Formula  Space group  Case  Method  Remark  Result  measured
ScSi(111) on a 4H SiC(11-20) substrate  -  -  r2SCAN+rVV10  this method failed a lab check: work of separation  work of separation 2.44 J/m²  -
TaN(10-11) (P-6m2) on a cubic La₂O₃(110) substrate  -  -  r2SCAN+rVV10  this method failed a lab check: work of separation  work of separation 2.82 J/m²  -
amorphous In₀.₇Ti₀.₃O₁.₂N₀.₃/4H-SiC  -  -  r2SCAN with hybrid band edges  a learned potential made the glass  hole barrier 1.303 eV  -
CuZn(110)/YF₃(001) stack  -  -  r2SCAN+rVV10 with HSE06 band edges  -  electron barrier 4.30 eV  -
Hf₃Al₃C₅(0001) on a Ta₂O₅(100) substrate  -  -  r2SCAN+rVV10  -  shortest distance across 1.81 Å; interface dipole -0.54 eV  -
amorphous HfSiO₄/crystalline TaTiN₂ interface, with 7 interfacial O atoms per nm²  -  -  r2SCAN  a learned potential made the glass  work function of the parted electrode 5.421 eV  -
tetragonal copper aluminum selenide  I-42d, No. 122  -  dielectric-dependent hybrid r2SCAN  -  calculated band gap with spin-orbit coupling 2.59 eV  band gap 2.7 eV (chalcopyrite, direct)
WSi₂(110)/Si(001) interface with Pt substituted for W  -  sheet concentration of 1.12×10¹⁴ atoms/cm²  HSE06  another sort of site lies lower; an idealized interface; the same calculation in r2SCAN failed its lab check  electron barrier 0.82 eV; hole barrier 0.33 eV  -
Ag(001)/Nb₂O₅(110) stack  -  -  r2SCAN+rVV10 with HSE06 band edges  -  electron barrier 1.11 eV  -
Im-3m Fe(110) on I-42d AgAlTe2(110)  -  -  r2SCAN+rVV10  this method failed a lab check: work of separation  work of separation 1.83 J/m²  -
I-42d ZnGeAs2(110) on P-4m2 Ga2AsP(112) [zincblende (110)], fit 2  -  -  r2SCAN+rVV10  -  work of separation 1.75 J/m²; shortest distance across 2.33 Å; interface dipole 0.00 eV  -
Si(001)/Hf₂Si interface, with As segregation  -  -  r2SCAN with HSE06 band edges  this method failed its lab check  electron barrier 0.27 eV; hole barrier 0.85 eV  -